Calculated properties

With HSE06 hybrid DFT, we obtain for Hf2ZnC [P6_3/mmc] a calculated band gap of 0.00 eV.
Calculations on GaTaO4 [F-43m] with r2SCAN+D3(BJ)-ATM yield a static εr of 3.8.
With r2SCAN meta-GGA, we obtain for CsPSO2 [Immm] (remark: doubtful) a direction-averaged hole mass mh (harmonic mean) of 2.825 m_e.
Calculations on LaPt4Ag [F-43m] with PET-MAD-S 1.6 (machine-learned potential) yield a lowest Γ-point phonon frequency excluding acoustic modes (imaginary reported as negative) of 52.81 cm^-1.